compound & system & theory & remark & mean d_Si-O to the surface prior to the kick [Å] & mean internal Si-Cl bond length of the group before the kick [Å] & group Bader charge q$_{Bader}$ before recoil [e] & q$_{Bader}$ of the kicked Si (before the kick) [e] & average QTAIM charge of the O atoms directly bonded to it before the impulse [e] \\
\hline
reconstructed OH-terminated amorphous SiO$_{2}$ after addition of HCl at 4.1 per nm² & recoil ejection of SiCl2 from the surface, surface-normal impulse toward the vacuum on all of SiCl$_{2}$, linked to the slab by 2 Si–O bonds, its Si located 2.29 Å below the uppermost atom, 1.45 nm² cell at 0 K & DFT-r2SCAN & a learned potential made the glass & 1.62 & 2.02 & 1.61 & 3.09 & -1.62 \\